AlN(0001), with three F for every four top Al atoms, surface Al atom (bonded to 3 N; 2.1 Å below the adsorbate-free surface's top heavy atom) beside reacted GaMe3 (split into C2H6Ga (on Al and F) and CH3 (on Al)), coverage 1.00 per nm² | HSE06 ΔSCF on r2SCAN+rVV10 geometries (remark: its lab check passed, but had no case like this; the slab has an unscreened polarization field; the slab's own field lowers the top's lines by roughly 0.55 eV against the substrate's; its calibration, in a metal, may not carry over; other products may be lower) | Al 2p3/2 core ionization energy (relative to the vacuum level of the surface with no adsorbate, calibrated using one experimental peak) 80.75 eV
adsorbate-free Co (0001) facet, Al atom (in C2H6Al; bonded to 2 C, and to 3 Co of the surface) of the adsorbed product of the step AlMe3 → AlMe2* + Me*, areal coverage of 1.19 per square nanometer | PBEsol ΔSCF on r2SCAN+rVV10 geometries (remark: its lab check passed, but had no case like this; its calibration, in a metal, may not carry over; the product may have lower forms) | Al 2p3/2 core-level binding energy relative to EF (calibrated against one experimental peak) 72.23 eV
bare GaN(101̄0) surface, Al atom (bonded to 3 C, and to N of the surface) of intact adsorbed AlEt3, areal coverage of 1.01 per square nanometer | HSE06 ΔSCF on r2SCAN+rVV10 geometries (remark: its lab check passed, but had no case like this; its calibration, in a metal, may not carry over; at best metastable, as a reacted form is lower) | Al 2p3/2 core ionization energy (relative to the vacuum level of the surface with no adsorbate, calibrated using one experimental peak) 77.92 eV
bare NiSi(010), in the setting Pnma, whose b is the shortest axis, Al atom (bonded to O and 2 C, and to 2 Ni of the surface) of intact adsorbed AlMe2(OiPr), coverage 0.44 per nm² | r2SCAN ΔSCF on r2SCAN+rVV10 geometries (remark: its lab check passed, but had no case like this; the thin slab distorts; the surface is metastable, as it has a lower form; its calibration, in a metal, may not carry over; at best metastable, as a reacted form is lower) | Al 2p3/2 core-level binding energy relative to EF (calibrated against one experimental peak) 73.13 eV
bare α-Al2O3(0001), surface Al atom (bonded to 3 O, and to C of the adsorbate; 0.3 Å above the adsorbate-free surface's top heavy atom) beside intact adsorbed CF2, coverage 0.73 per nm² | r2SCAN ΔSCF on r2SCAN+rVV10 geometries (remark: its lab check passed, but had no case like this; its calibration, in a metal, may not carry over; at best metastable, as a reacted form is lower) | Al 2p3/2 core ionization energy (relative to the vacuum level of the surface with no adsorbate, calibrated using one experimental peak) 78.69 eV
non-crystalline HfO₂ carrying 6.7 fluorine atoms per nm² of surface, Al atom (bonded to 3 C, and to O of the surface) of intact adsorbed AlEt3, areal coverage of 0.84 per square nanometer | HSE06 ΔSCF on r2SCAN+rVV10 geometries (remark: its lab check passed, but had no case like this; one small patch, and a learned potential made the glass; the surface is metastable, as it has a lower form; its calibration, in a metal, may not carry over) | Al 2p3/2 core ionization energy (relative to the vacuum level of the surface with no adsorbate, calibrated using one experimental peak) 78.05 eV
Si₀.₅Ge₀.₅(100) with all dimers as OH–Si–Ge–H, alternating in orientation along the row, Al atom (bonded to 3 Cl, and to O of the surface) of intact adsorbed AlCl3, areal coverage of 0.82 per square nanometer | PBEsol ΔSCF on r2SCAN+rVV10 geometries (remark: its lab check passed, but had no case like this; one random arrangement of the alloy; its calibration, in a metal, may not carry over) | Al 2p3/2 core ionization energy (relative to the vacuum level of the surface with no adsorbate, calibrated using one experimental peak) 79.66 eV